Simulation summary

crystal & system & method & result \\
\hline
the reactant complex of the gas-phase protolysis Ta(CH3O)Cl4 + CH3OH → Ta(CH3O)2Cl3 + HCl & singlet & ωB97X-D3(BJ) & r(Ta–Cl) of the scissile bond 2.37 Å; Ta-Cl Mayer bond order (bond broken by the reaction) 0.97; r(H–O) of the scissile bond 0.97 Å; H-O Mayer bond order (bond broken by the reaction) 0.92; separation of the tantalum and oxygen atoms between which the reaction forms a bond 2.25 Å; Mayer bond order of the new Ta–O bond made by the reaction 0.39 \\
TaHCl$_4$ + H$_2$ → TaH$_2$Cl$_3$ + HCl protolysis transition state in the gas phase & on the singlet potential energy surface & ωB97X-D3(BJ) & interatomic distance R(Ta-Cl) of the cleaving bond 2.71 Å; Mayer bond order of the scissile tantalum–chlorine bond 0.44; breaking-bond distance r(H–H) 1.28 Å; Mayer bond order (MBO) of the H–H bond being broken 0.16; bond-forming Ta···H distance 1.81 Å; Mayer bond order (MBO) of the Ta–H bond being formed 0.75 \\